Simulation summary

* Ru1 Si1 (20-1) surface [C2/m, no. 12], Si-terminated, with Ru beneath: r²SCAN surface energy γ 2.35 J m-2